Simulation summary

At the LC-ωPBE-D3(BJ)/SMD//B3LYP-D4 level, the aqueous oxidation of the Si-Ge bond of Si(GeH3)(OH)2-GeH3 (a cluster model of SiGe) by H2O2 with H3O⁺ (3 further explicit waters, etchant at 1 mol/L, its parts already together, multistep oxidation) (remark: this method missed its lab check; ωB97M-V's barriers for Ge and SiGe are far above those from measured etch rates) shows a Gibbs free energy of activation ΔG‡ at 25 °C for the greatest climb from the reactants or any previously reached minimum of 94.3 kJ/mol and a base-10 logarithm of the per-bond Eyring rate in s⁻¹ at 25 °C and a pre-associated etchant concentration of 1 mol L⁻¹ of -3.7.
According to r2SCAN + Boltzmann transport with a constant mean free path, Cu3AsS4 (space group P-43m) (r2SCAN structure) (remark: this method missed its lab check; the mean Hall coefficient's sign depends on the scattering that is assumed) has a low-field ordinary Hall constant at 295 K (positive if hole-like) of 9.97 ×10⁻¹⁰ m³/C.
At the r²SCAN level, a Zn atom (bonded to 4 O; to 5 O without the defect; 4.00 Å from the defect) at an O vacancy holding one H (charge +1; as H on metal; the missing O was bonded to 2 In and 1 Ga; nearest metals In at 2.0 Å, Ga at 2.0 Å, In at 2.1 Å, Ga at 3.0 Å and In at 3.5 Å) in amorphous InGaZnO4 of low density (5.24 g/cm³) (remark: such values missed their lab check; a learned potential made the glass) shows a ⁶⁷Zn NQCC (C_Q) of 22.8 MHz and an electric-field-gradient (EFG) asymmetry η of 0.42.
At the transition-state theory on r2SCAN+rVV10 level, methoxo(methyl)bis(methylcyclopentadienyl)hafnium adsorbed on a full inhibitor layer of acetic acid (bound by AcOH → C2H3O2* + ½ H2; 7.6 per nm²) on bare ruthenium(0001) (surface cell area 1.57 nm²) (remark: not checked against measurements; with estimated vibrations) shows a 150 °C rate constant for desorption as the intact molecule, as log10(k/s⁻¹) of 12.8.
At the GGA-PBEsol level, Pca2₁ Hf₀.₅Zr₀.₅O₂ with 6.25% Sr on cation sites, compensated by vacancies on 3.12% of O sites (fully relaxed, single Hf₁₅Zr₁₅Sr₂O₆₂ SQS) (remark: not checked against measurements) shows a direction-averaged optical permittivity of 5.19.
At the ωB97M-V//ωB97X-D3(BJ) level, gaseous IrCp(CO)(PF3) (name: carbonyl(cyclopentadienyl)(trifluorophosphine)iridium) shows a proportion of C 2p character in the vertically ionised molecular orbital of 50 %, a proportion of Ir 5d character in the vertically ionised molecular orbital of 28 %, a proportion of O 2p character in the vertically ionised molecular orbital of 7 %, a proportion of P 3p character in the vertically ionised molecular orbital of 7 %, a fraction of the vertically ionized orbital outside the occupied free-atom shells of 5 % and an rms radius of the hole orbital for vertical ionization of 2.1 angstrom.
At the r²SCAN level, the NH-decorated oxygen vacancy close to the a-SiO₂/a-InGaZnO₄ interface in model 2 (z = 1.3 Å into amorphous InGaZnO₄, with z = 0 at interface 2) (remark: one site in one model; the glass itself may hold the carrier; includes a wider rearrangement of the stack; an unsure charge correction; its depth differs with its charge; the same calculation in HSE06 missed its lab check) shows a (+3/+2) charge transition level above the VBM of amorphous InGaZnO₄ of 0.23 eV.
At the ωB97M-V/SMD//B3LYP-D4 level, the intermediate in the aqueous oxidation of the Ge-Ge bond of GeH2(OH)-GeH3 (a cluster model of germanium) by H2O2 (3 further explicit waters, etchant at 1 mol/L, multistep oxidation; at this point: adduct) shows a Wiberg bond index of the Ge–Ge bond to the leaving group of 0.95, an IAO charge on the central Ge atom of 0.68 e and an IAO atomic charge on the departing Ge atom of 0.22 e.
According to r2SCAN+rVV10, yttrium-doped wurtzite GaN (41.7% of cation sites) (fully relaxed, single Ga₂₈Y₂₀N₄₈ SQS) has a mean Born effective charge of gallium at right angles to the c axis of 2.74 e, an average Born effective charge of Ga along the c axis of 2.78 e, a mean Born effective charge of yttrium at right angles to the c axis of 3.16 e, an average Born effective charge of Y along the c axis of 3.40 e, a mean Born effective charge of nitrogen at right angles to the c axis of -2.92 e and an average Born effective charge of N along the c axis of -3.04 e.
According to r2SCAN+rVV10, perovskite BaCeO3 (stress-free, space group Pnma) (remark: not checked against measurements) has an ECoN(Ce) of 6, a maximum deviation of cerium from its ideal crystallographic position of 0.00 angstrom and a maximum deviation of oxygen from its ideal crystallographic position of 0.51 angstrom.
At the rev-vdW-DF2//r2SCAN+rVV10 level, the reaction Hf(MeCp)2Me(OMe) → Hf(MeCp)2(OMe)* + Me* (Hf(MeCp)2Me(OMe) = methoxo(methyl)bis(methylcyclopentadienyl)hafnium) at a full inhibitor layer of butanal (bound by butanal → C4H7O* + ½ H2; 4.0 per nm²) on bare tungsten(110) (surface cell area 1.48 nm²) (remark: not checked against measurements; an unconfirmed saddle) shows an apparent barrier (transition state vs. separated reactants) of 2.23 eV, a surface reaction barrier starting from the adsorbed state of 2.86 eV and a transition-state destabilization by the inhibitor (positive if raised), inhibited minus uninhibited surface at their respective best sites of 4.78 eV.
According to one-shot HSE06 on r2SCAN+rVV10 orbitals and geometries, a substrate-free ultrathin film of anatase-type TiO₂ (parent space group I41/amd, (101) orientation, 4 cation layers) (2×1 supercell, 2 × (O adsorbed as peroxide) per 39 Å² cell on each surface) (remark: not checked against measurements) has a surface formation energy (mean of both faces, relative to the crystal and free O2 at 0 K) of 1.4 J/m2, a reaction energy per O added to the bare film as a peroxide from O₂ (negative if favourable) of 0.973 eV and an ionization energy shift with respect to the bare film (referenced to the bulk band edge, average of both faces) of -0.07 eV.
According to r2SCAN+rVV10//rev-vdW-DF2, Ti(N(CH3)2)N adsorbed on N/Ti-terminated TiN(100) (remark: the same calculation in rev-vdW-DF2 missed its lab check) has a ΔE_form (ref. Ti(s), CH₄(g), NH₃(g), H₂(g)) of 1.02 eV.
At the HSE06+rVV10 on r2SCAN+rVV10 geometries level, lone Ni adatom on a suspended h-BN sheet, one layer thick, with a tetravacancy of one N and its three neighbours, its 6 edge atoms each saturated with one H (remark: the same calculation in r2SCAN+rVV10 missed its lab check; a lower state that displaces an atom of the sheet isn't counted) shows an adsorption energy at the most stable site, relative to the isolated atom (positive = bound) of 0.55 eV and an energy of the most strongly bound site measured from the adatom state on the pristine sheet of -0.32 eV.
According to ωB97M-V without VV10//ωB97X-D3(BJ), gaseous RuCpH(CO)2 (name: dicarbonyl(cyclopentadienyl)hydridoruthenium) (remark: not checked against measurements) has a mean static electronic polarisability of 17.1 Å3.
According to GGA-PBEsol, polar orthorhombic ZrO₂ doped with 6.25% Sc (cation-site basis) with both compensating (1.56%) and uncompensated (3.12%) vacancies on the O sites (zero stress, single Zr₃₀Sc₂O₆₁ SQS, single domain, axis 1 ∥ long axis, axis 3 ∥ P (fluorite reference)) (remark: not checked against measurements) has a piezo coefficient d33 of -4.1 pm/V, a piezo coefficient d31 of -0.9 pm/V, a piezo coefficient d32 of -2.8 pm/V, a piezo coefficient d15 of -2.3 pm/V, a piezo coefficient d24 of 10.0 pm/V and a d33,f with in-plane substrate clamping, along c of -5.38 pm/V.
According to r²SCAN, the Ag_Cu-Va_Cu complex in Cu (copper) (lowest-energy structure on the migration pathway) (remark: the same calculation in PBEsol missed its lab check) has a lowest principal elastic dipole moment (positive sign: defect expands the lattice) of 0.6 eV, an intermediate eigenvalue of the elastic dipole tensor (positive for lattice expansion) of 2.6 eV and a P_1 (elastic dipole principal values ordered P_1 ≥ P_2 ≥ P_3, positive for dilatation of the crystal) of 3.1 eV.
According to HSE06 (partly with r2SCAN force constants) + T-matrix and Boltzmann transport, Fᵢ in zinc-blende Ge₀.₅Si₀.₅ (ordered structure, -1 charge state, defect concentration 1×10²⁰ cm⁻³, electron-phonon scattering neglected) (remark: the same calculation in r2SCAN missed its lab check on dopants that give free carriers; the real, disordered material conducts heat much less well) has a lattice thermal conductivity κ_L at 200 K of 131 W/m·K, a lattice thermal conductivity κ_L at 400 K of 70.7 W/m·K and a lattice thermal conductivity κ_L at 600 K of 49.6 W/m·K.
At the rev-vdW-DF2 level, the reaction Pt(CH3)(cod)* → Pt(cod)* + CH3* on Si-terminated PtSi(011) (axes b < a < c) (cod: 1,5-cyclooctadiene) (remark: this method puts whole depositions too far uphill) shows a ΔE of reaction with adsorbates at infinite separation of -1.39 eV.
At the PBEsol on HSE06 geometries level, B_Si in α-quartz silicon(IV) oxide (q = 0, S = 1/2, approximately C1 symmetry) shows a combined contribution of all boron atoms to the net spin magnetisation of 0.00 electrons, a combined contribution of all oxygen atoms to the net spin magnetisation of 1.01 electrons and a combined contribution of all silicon atoms to the net spin magnetisation of 0.00 electrons.
At the LAK on r2SCAN geometries level, a Zn atom (bonded to 4 O and 1 H; to 5 O without the defect; 1.80 Å from the defect) at an O vacancy holding one H (charge -1; as H on metal; the missing O was bonded to 1 In and 2 Zn; nearest metals Zn at 1.9 Å, Zn at 2.2 Å, In at 2.4 Å, In at 2.8 Å and Zn at 3.1 Å) in a-In–Ga–Zn–O with cation ratio In:Ga:Zn = 2:1:3 (remark: such values missed their lab check; a learned potential made the glass; it may ionize in a larger cell; metals trap two of the electrons, and in HSE06 such forms are almost never as stable as charge +1) shows a ⁶⁷Zn NQCC (C_Q) of -21.9 MHz.
At the DD-r2SCAN level, Tiᵢ in Si (elemental silicon) (lowest-energy configuration for each charge state) shows a relaxation volume in charge state +2 with the Fermi level at the valence band maximum of 10.8 Å3, a relaxation volume in charge state +2 with the Fermi level at the conduction band minimum of 5.3 Å3, a linear strain dependence of the formation energy under in-plane biaxial tension on (001), defect charge +2, Fermi level pinned at the valence band edge of -84 meV/%, a strain derivative of the defect formation energy for uniaxial stress along [110] (tensile strain positive), charge state +2, E_F at the VBM, minimum over defect orientations of -41 meV/% and a maximum strain derivative of the defect formation energy over orientations, uniaxial tension along [110], charge state +2, Fermi level at the VBM of -38 meV/%.
According to r²SCAN, (La,Ge):ZrO₂, tetragonal P42/nmc, 12.5% La plus 6.25% Ge cation-site substitution with compensating vacancies on 3.12% of O sites (fully relaxed, single Zr₂₆La₄Ge₂O₆₂ SQS) (remark: not checked against measurements; the tetragonal cell is distorted, and is tetragonal only on average) has a shortest pseudocubic lattice parameter of 5.161 angstrom, a pseudocubic lattice parameter b_pc, with a_pc ≤ b_pc ≤ c_pc of 5.205 angstrom and a pseudocubic long-axis length of 5.210 angstrom.
At the r²SCAN level, an O vacancy in amorphous In-Ga-Zn oxide (In:Ga:Zn = 4:1:1) (174-atom sample no. 1) (remark: a learned potential made the glass; not checked against measurements; the RPA puts such levels lower in energy; corrected for the glass's own relaxation) shows an E_c − E(+2/0), lowest-energy site for each charge state of -0.76 eV.
According to HSE, wurtzite Al0.67Sc0.33N with Ca on 8.33% of the cation sites and Hf on 8.33% of the cation sites (stress-free, one quasi-random Al24Sc16Hf4Ca4N48 cell, single domain) (remark: not checked against measurements) has a stiffness coefficient C11 of 268 GPa, a stiffness coefficient C12 of 149 GPa, a stiffness coefficient C13 of 131 GPa, a stiffness coefficient C33 of 149 GPa and a stiffness coefficient C44 of 101 GPa.
According to r2SCAN+rVV10//rev-vdW-DF2, adsorbed CH₃CH₂CHC on Ni–Si-terminated NiSi(010) (lattice constants ordered b < a < c) (remark: the same calculation in rev-vdW-DF2 missed its lab check) has an E_f (vs. CH₄(g), H₂(g)) of 3.01 eV.
At the r2SCAN-D4//ωB97X-D3(BJ) level, the As⁺ + SH + 2e⁻ product channel in the electron ionization of gas-phase As(SH) (remark: not checked against measurements; an atom's spin-orbit lowering may be too small) shows a thermochemical reaction threshold ΔE(0 K) of 12.58 eV.
At the r2SCAN with semicore states level, an O atom (bonded to 4 In at 2.15 to 2.33 Å) in In-Zn-O in the amorphous phase (In:Zn at. ratio 5:1) (melt-quench model no. 1, without defects) (remark: such values missed their lab check; a learned potential made the glass) shows a ¹⁷O quadrupolar coupling constant C_Q of -2.53 MHz.
At the HSE06-D3(BJ)//r2SCAN+rVV10 level, the reaction SiHCl3(g) → SiHCl2* + Cl* (dissociative adsorption) at the two atoms of one dimer (bare Si and bare Si) on Si(001)-(2×1) with H on the surrounding sites and one subsurface P atom right under the reaction site (2.36 nm² supercell) (remark: not checked against measurements) shows an adsorption energy of the reactant before it reacts (negative values mean binding) of -0.57 eV.
At the r2SCAN-D4//ωB97X-D3(BJ) level, gaseous Nb(OH)2 (name: dihydroxoniobium) (remark: not checked against measurements) shows a vertical IP of 7.39 eV, an IE_ad of 7.34 eV, an electron affinity (vertical) of 0.16 eV, an adiabatic EA of 0.20 eV and a vertical electron detachment energy of the anion of 0.18 eV.
According to r²SCAN, interstitial Ru in amorphous Zn₂SiO₄ (charge 0 e, most stable site in each amorphous cell, cell-averaged) (remark: a learned potential made the glass) has a Ru Bader charge of 0.52 e and a spin moment of the whole cell (N↑ − N↓) of 0 Bohr magnetons.
According to scalar-relativistic r2SCAN, a pair of neutral Al and Rb atoms in vacuum (lowest electronic state found, positive when Rb carries the partial positive charge) has a dipole moment function μ(R) at R = 0.2 Å of 2.14 D, a dipole moment function μ(R) at R = 0.25 Å of 1.69 D, a dipole moment function μ(R) at R = 0.3 Å of 0.81 D, a dipole moment function μ(R) at R = 0.35 Å of 1.01 D, a dipole moment function μ(R) at R = 0.4 Å of 2.34 D and a dipole moment function μ(R) at R = 0.45 Å of 3.30 D.